Calculated properties

Compound  Symmetry  System  Method  Remark  Result
amorphous Ga-Zn oxide (Ga:Zn = 2:1)  -  O atom (bonded to 2 Ga and 2 Zn; 3.64 Å from the defect) at interstitial H (charge -1; as a hydroxyl; nearest metals Zn at 2.4 Å, Ga at 2.4 Å, Ga at 2.4 Å, Zn at 2.5 Å and Ga at 2.6 Å)  DFT-r2SCAN  such values missed their lab check; a learned potential made the glass; metals trap two of the electrons; includes a lasting rearrangement of the glass  ¹⁷O C_Q 3.49 MHz; η$_Q$ 0.66
the gas-phase dissociation AsH(OiPr)2 → AsH(OiPr) + OiPr  -  -  B2GP-PLYP-D3(BJ)//ωB97X-D3(BJ)  not checked against measurements  bond cleavage energy at 0 K 3.20 eV
α-cristobalite SiO$_2$(101) surface with 4.9 single silanol groups per nm²  -  gain peak (mostly the antisymmetric C-H stretch of CH3 bonded to N) in the infrared difference spectrum (after less before, reacting groups only, field normal to the surface, 20 cm-1 line width) of the step Mg-O-H* + Hf(NMe2)4 → Mg-O-Hf(NMe2)3* + HNMe2 (earlier: MgCp2 binds at O-H and loses Cp as CpH, then H2O replaces the grafted group's Cp with OH, releasing CpH), lateral cell size 1.6 nm²  r²SCAN+rVV10  such values missed their lab check in r2SCAN+rVV10; other bonds also changed, which the equation doesn't show; the product may have lower forms  harmonic wavenumber 2983 1/cm
amorphous In-Ga-Zn oxide (In:Ga:Zn = 1:3:2)  -  O atom (bonded to 3 Ga and 1 Zn; to 2 Ga and 1 Zn without the defect; 3.77 Å from the defect) at interstitial H (charge +1; as a hydroxyl; nearest metals Ga at 2.4 Å, Zn at 2.6 Å, In at 3.0 Å, Ga at 3.1 Å and Zn at 3.3 Å)  DFT-r2SCAN  such values missed their lab check; a learned potential made the glass  ¹⁷O C_Q 2.93 MHz; η$_Q$ 0.75
SiCl(CH$_3$)$_3$ + HBr → SiBr(CH$_3$)$_3$ + HCl (gas-phase protonolysis)  -  -  transition-state theory with Eckart tunneling on ωB97M-V//ωB97X-D3(BJ)  this method missed its lab check on rates  decadic logarithm of the reaction rate constant in cm³ per molecule per second at 100 °C in the high-pressure limit -33.9; decadic logarithm of the reaction rate constant in cm³ per molecule per second at 200 °C in the high-pressure limit -29.5; decadic logarithm of the reaction rate constant in cm³ per molecule per second at 300 °C in the high-pressure limit -26.6; decadic logarithm of the reaction rate constant in cm³ per molecule per second at 400 °C in the high-pressure limit -24.5
the reaction Al(CH3CH(CH2)CH3)I2* → Al(CH3CH(CH2)CH3)I* + I* on Al/Cu-terminated η2-CuAl(001) (axes b < c < a)  -  -  harmonic transition-state theory on optB88-vdW//rev-vdW-DF2  the same calculation in rev-vdW-DF2 missed its lab check on barriers; no saddle was found on the path  log10(k$_f$/s⁻¹) at 200 °C 9.7; log10(k$_f$/s⁻¹) at 300 °C 10.5; log10(k$_f$/s⁻¹) at 400 °C 11.1; lg(k$_{rev}$/s⁻¹) at 300 °C, site-normalised, unit coverages 11.8; log10 of the reaction probability per incident gas molecule at 300 °C 0.0
tetragonal rutile O$_2$Sn  -  Mg$_{\mathrm{Sn}}$ center, charge state -1, 1 unpaired electron, free-carrier scattering neglected, directionally averaged  r²SCAN + T-matrix and Boltzmann transport  this method missed its lab check on dopants that give free carriers; the defect's scattering is probably a little low; leaves out scattering by the defect's spin or reorientation; the change in the bonds probably reaches beyond the atoms calculated; sensitive to a small gap between the defect's levels  defect concentration at which κ$_{latt}$(300 K) is 10% below its defect-free value 2e+19 per cm³; defect concentration at which κ$_{latt}$(300 K) is 50% below its defect-free value 2.8e+20 per cm³
monoclinic HfO$_2$  -  S$_{\mathrm{O}}$-F$_{\mathrm{O}}$, charge 0, spin 1/2, on the O site with 3 Hf at a mean 2.08 Å and the O site with 3 Hf at a mean 2.08 Å, about C1 symmetry, nucleus: Hf with 6 O at 2.03 to 2.32 Å and 1 S at 2.40 Å, 4.45 Å from the atom with the most spin  DFT-HSE06  hardly checked against measurements for such a metal; this charge is never the stable one; the orbital term is left out, and may be large; the isotropic part lacks core polarization  ¹⁷⁷Hf isotropic hyperfine parameter a$_{iso}$ 11.0 MHz; dipolar ¹⁷⁷Hf hyperfine coupling constant T (A∥ = a$_{iso}$ + 2T) 0.49 MHz
amorphous In-Ga-Zn-O (In:Ga:Zn = 5:1:6)  -  O atom (bonded to 2 In and 3 Zn; to 2 In and 4 Zn without the defect; 2.41 Å from the defect) at an O vacancy (charge +2; the missing O was bonded to 2 In and 2 Zn; nearest metals Zn at 2.1 Å, In at 2.2 Å, In at 2.3 Å, Zn at 2.4 Å and Zn at 3.2 Å)  HSE06 on r²SCAN geometries  such values missed their lab check; a learned potential made the glass  ¹⁷O C_Q -3.06 MHz
α-PdCl2(110)  -  reaction Pd(CF3COO)* + Cl* → Pd vacancy + PdCl(CF3COO)(g) at a top Pd atom (originally bonded to 4 Cl), 1.55 nm² cell  RPBE//r²SCAN+rVV10  not checked against measurements  desorption energy (E$_{des}$) of the etch product 2.04 eV
θ-Al2O3  C2/m  F on O's site next to F on O's site, in its lowest form at each charge  DD-r²SCAN  not checked against measurements  acceptor ionization energy (0/-1) 7.43 eV; d(E$_T$ − E$_V$)/dp, 0/-1 level 17 meV/GPa; linear pressure coefficient of E$_{CBM}$ − ε(0/-1) 29 meV/GPa
Ni(Me-amd)2/Si$_2$H$_6$ thermal ALD of NiSi on Ni/Si-terminated NiSi(010) (b < a < c setting)  -  doses: 10 Pa for 2 s then 100 Pa for 10 s, with 5 s purges, Me-amd: N,N'-dimethylacetamidinate  a mean-field microkinetic model on r²SCAN+rVV10//rev-vdW-DF2 (worse than guessing on published processes)  this model missed its lab check; growth from the precursor alone may be false; the precursor already loosens a ligand as it lands; the model has no sink for the precursor's carbon, so any that stays limits growth; saturation is unsure, as dense layers rebuild the surface; self-limited growth, off the film's composition, with solid C favoured; the amount may depend on the film's assumed reach  net GPC (Ni, 200 °C) 21 atoms/nm²; net GPC (Si, 200 °C) 41 atoms/nm²
β-Si3N4  P63/m  C on Si's site next to Ge on Si's site, charge +1, spin 1/2, about C1 symmetry, nucleus: Si with 4 N at 1.72 to 1.74 Å, 3.34 Å from the atom with the most spin  DFT-HSE06  the isotropic part lacks core polarization  smallest-magnitude principal value of the ²⁹Si hyperfine tensor 2.22 MHz; ²⁹Si hyperfine parameter A$_2$ (principal values ordered by magnitude) 3.97 MHz; ²⁹Si principal hyperfine coupling constant of largest magnitude 4.09 MHz
amorphous W$_{64}$B$_{20}$N$_{16}$ with one added P atom  -  largest-void insertion with ionic relaxation, mean of the per-site values  PBEsol on r²SCAN geometries  the same calculation in r2SCAN missed its lab check; a learned potential made the glass; other atoms move most in some hops; single hops understate the barrier to diffusion  lowest single-hop migration barrier 1.81 eV; saddle-point solution energy of the lowest-barrier hop vs. bulk P 1.40 eV
Al  Fm$\bar{3}$m  substitutional W (Al site) at the 1/2⟨110⟩ dislocation of 60° character, slip vector 1/2⟨110⟩ on (111), line sense along ⟨110⟩, one defect per 8.5 Å of dislocation length  DFT-PBEsol  the same calculation in r2SCAN missed its lab check; only the best place tried, as it's hardly bound or is repelled  dislocation binding energy E$_b$ (E$_b$ > 0 means attraction) 0.00 eV
c-Si  -  Cl$_{\mathrm{i}}$-Se$_{\mathrm{Si}}$, most stable configuration of each charge state  DD-r²SCAN  -  P$_{min}$ (q = 0), lowest principal value of the elastic dipole tensor P$_{ij}$ (P > 0 for expansion) 4.2 eV; middle principal value of the elastic dipole tensor P$_{ij}$ at q = 0 (positive = expands the crystal) 5.0 eV; largest principal value of the elastic dipole tensor in charge state 0 (positive for lattice expansion) 31.6 eV
Si0.5Ge0.5(100), with OH on each dimer's Si and H on its Ge, on alternate sides of the row  -  etch step (*GeH)(*Si)2Si(OH) + HF(g) + HF(g) → (*GeH)(*Si)SiF(OH) + *SiH + HF(g) (HF breaking the Si-Si back bond, with a second HF as the proton's relay), at the Si that starts bonded to O at 1.66, Si at 2.35, Si at 2.36 and Ge at 2.47 Å, whose 2.35 Å bond breaks, 1.22 nm² cell  HSE06-D3(BJ)//r²SCAN+rVV10  its k-points omit Γ, so the gap may be too wide; one random arrangement of the alloy  theoretical E$_{gap}$ (thin slab, incl. surface states, before reaction) 1.89 eV; highest occupied level of the slab relative to the vacuum level before reaction -4.99 eV; vacuum-aligned LUMO level of the starting slab -3.10 eV; theoretical E$_g$ (thin slab with surface states, after the step, any gaseous product desorbed) 2.05 eV; E$_{HOMO}$ − E$_{vac}$ of the slab (after the step, any gaseous product desorbed) -5.22 eV; slab LUMO energy vs. vacuum after reaction, with any gas-phase product removed -3.17 eV
monoclinic O$_2$Zr  -  La$_{\mathrm{Zr}}$ center, net spin moment: 2 μB for charge +1, 1 μB for charge 0  DFT-HSE06  the same atoms are lower as another defect; such values missed their lab check  ħΩ (charge +1, +1/0 configuration coordinate) 35 meV; reorganisation energy λ for q = 0, starting at the q = +1 equilibrium geometry 1.50 eV; mean number of phonons emitted (Huang–Rhys factor) on relaxing in charge state 0 from the charge +1 geometry 37; ħΩ (charge 0, +1/0 configuration coordinate) 37 meV; free-to-bound emission linewidth at 0 K (electron capture in charge state +1) 0.68 eV
Si2CN4  Aea2  Ti on C's site  r²SCAN with HSE06 band edges  a charge may not be stable; a further charge may be stable; the carriers may be the host's own; this method missed its lab check  maximum stable charge state 2 e; minimum stable charge q$_{min}$ -4 e
Ru(0001)-(2×2)-O (hcp hollow, 1/4 ML)  -  band of the skeletal bend at N bonded to two C and Ti (mixed with the skeletal bend at Ti bonded to three N, two O and three Ru; 2 modes per cell) at the reacting site after the step Ti(NMe2)4 → Ti(NMe2)3* + NMe2*, lateral cell size 1.0 nm²  r²SCAN+rVV10  the product may have lower forms  band composition (share of the assigned motion) 32 %
a-In-Ga-O (cation ratio In:Ga = 1:1)  -  O atom (bonded to 3 Ga; 3.05 Å from the defect) at an O vacancy with one H 2.6 Å away (charge -1; as H on metal; the missing O was bonded to 2 In and 1 Ga; the metals nearest to the vacant site are Ga at 1.6 Å, In at 1.9 Å, In at 2.0 Å, Ga at 3.6 Å and In at 3.7 Å)  DFT-r2SCAN  not checked against measurements; a learned potential made the glass; metals trap two of the electrons, and in HSE06 such forms are almost never as stable as charge +1; without the cell's charged background, about 0.2 eV higher per unit of positive charge; with the core hole its sign may differ  initial-state chemical shift of the O 1s binding energy from its mean in the defect-free film -0.09 eV; O 1s BE shift (initial state only, same atom, defective minus pristine) -0.24 eV
A-La$_2$O$_3$  -  N$_{\mathrm{O}}$-Hf$_{\mathrm{La}}$, charge 0, at a 4-fold site of O, C3v symmetry, local vibrational mode: the highest of 3, mainly a stretch of Hf-N  HSE06 at r²SCAN's lattice  its lab check passed, but had no case like this  harmonic wavenumber 771 1/cm
bimolecular gas-phase exchange SiH$_2$I$_2$ + SiCl(CH$_3$)$_3$ → SiH$_2$ClI + SiI(CH$_3$)$_3$  -  -  transition-state theory with Eckart tunneling on r²SCAN-D4//ωB97X-D3(BJ)  not checked against measurements  decadic logarithm of the reaction rate constant in cm³ per molecule per second at 100 °C in the high-pressure limit -38.1; decadic logarithm of the reaction rate constant in cm³ per molecule per second at 200 °C in the high-pressure limit -33.2; decadic logarithm of the reaction rate constant in cm³ per molecule per second at 300 °C in the high-pressure limit -30.0; decadic logarithm of the reaction rate constant in cm³ per molecule per second at 400 °C in the high-pressure limit -27.8
a-In-Zn-O (cation ratio In:Zn = 2:1)  -  O atom (bonded to 4 In; 3.95 Å from the defect) at interstitial H (charge +1; as a hydroxyl; nearest metals Zn at 2.4 Å, In at 2.8 Å, In at 2.8 Å, In at 2.9 Å and In at 3.2 Å)  DFT-r2SCAN  such values missed their lab check; a learned potential made the glass  ¹⁷O C_Q -2.84 MHz; η$_Q$ 0.62